According to LDA, Ti$_{2}$RhGa$_{3}$ (space group P6$_{3}$/mmc, #194) has a density of states within about 0.4 eV of the Fermi level of 0.613 states/eV per atom.